Computed values

| Formula | Symmetry | System | Theory | Remark | Formation energy [eV per atom] |
|---|---|---|---|---|---|
| GaTaO4 | Cmmm | - | HSE06 | - | -2.54 |
| MgSiP2 | Cm | - | optB88-vdW | doubtful: it includes the strain energy of another functional's geometry | -0.43 |
| BaZnGa$_2$Ge | I$\bar{4}$m2 | - | r2SCAN+rVV10 | - | -0.43 |
| ZrIrAuZn | I$\bar{4}$m2 | - | r2SCAN | - | -0.55 |
| GaAl$_4$As$_5$ | I$\bar{4}$ | - | MACE-MPA-0 (machine-learned potential) | - | -0.46 |
| Sc$_2$RuCo | Fm$\bar{3}$m | - | WC | - | -0.47 |
| MgIr2Ga | Fm-3m | - | RPA@PBEsol | doubtful: it includes the strain energy of another functional's geometry | -0.48 |
| KCuC$_2$ | P4/mmm | - | r2SCAN | - | 0.17 |
| CaMgZn$_2$Al$_2$ | P$\bar{3}$m1 | - | PBEsol | - | -0.18 |
| In$_2$Al$_2$P$_3$As | P$\bar{4}$m2 | - | TPSS | doubtful: it includes the strain energy of another functional's geometry | -0.39 |
| Li$_4$AgCl$_5$ | R$\bar{3}$m | - | r2SCAN+D3(BJ)-ATM | - | -1.83 |
| NaLuPoTe | P3m1 | 3/3 superlattice | r2SCAN | - | -1.36 |
| AgMnO$_2$ | P2/c | - | PBEsol | - | -1.16 |
| TiPS | Immm | - | MS0 | - | -1.12 |
| ZrSi$_3$C$_4$ | P$\bar{4}$m2 | - | LDA | - | -0.06 |
| In4AsP2Te | Cmmm | - | r2SCAN | - | -0.15 |
| ScGa$_3$O$_6$ | P$\bar{6}$m2 | - | PBEsol | - | -2.21 |
| V$_3$TiC$_4$ | Cmmm | - | optB86b-vdW | - | -0.64 |
| ScRhPtSn | I$\bar{4}$m2 | - | OFR2 | - | -0.88 |
| AlSn$_3$Cu$_2$ | Fmm2 | - | PET-OMat-S (machine-learned potential) | - | 0.04 |
| VNb | Fd$\bar{3}$m | - | HSE06 | doubtful: a missing or small moment may come from starting with too little spin, or none | 0.10 |
| TiIn | Pmma | - | r2SCAN | - | -0.18 |
| MgCdZnTeO$_6$ | R3 | - | RPA@r2SCAN | - | -1.75 |
| TaZrWSi$_6$ | Fmm2 | - | PET-MAD-S 1.6 (machine-learned potential) | - | -0.31 |